{"formula": "Rh₂SrAs₂", "sg": "#14", "case": "yttrium incorporated on the strontium sublattice, substitution level 1/8", "xc": "r²SCAN", "lattice constant a [Å]": 4.224, "lattice constant b [Å]": 11.19, "lattice constant c [Å]": 8.435, "mean distance from the doped site to its 17 nearest neighbours [Å]": 3.427, "change in volume per atom [%]": -1.825}
{"formula": "Pd₄YMg₃", "sg": "#123", "case": "neutral yttrium-site vacancy, 32-atom simulation cell", "xc": "GGA-PBEsol", "density of states within about 0.4 eV of the Fermi level [states/eV per atom]": 0.376}
{"formula": "TaHf₄Se₅Te₅", "sg": "#156", "case": "lanthanum incorporated on the hafnium sublattice (site 4 of 4), substitution level 1/12", "xc": "rVV10", "density of states within about 0.4 eV of the Fermi level [states/eV per atom]": 0.345}
{"formula": "MgTl2SiSe4", "sg": "I-42m", "case": "(100) surface, 11.9 Å film", "xc": "HSE", "electron affinity [eV]": 4.88}
{"formula": "RaFeTeO6", "sg": "P312", "case": "neutral F interstitial, 27-atom cell", "xc": "r²SCAN", "net spin moment of the cell [μB]": 7, "largest spin moment on one atom [μB]": 1.971}
{"formula": "Sn₂Li₂Se₃", "sg": "#2", "xc": "HISS+SOC", "theoretical widest gap near the Fermi level [eV]": 0.394, "theoretical gap between filled and empty levels [eV]": 0.394}
{"formula": "ZrMgN₂", "sg": "#141", "xc": "PET-OMAD-S (machine-learned potential)", "formation energy [eV/atom]": -1.54}
{"formula": "hexagonal perovskite NiBaO₃", "case": "germanium incorporated on the nickel sublattice, substitution level 1/6", "xc": "r²SCAN", "substitution energy [eV]": -2.25}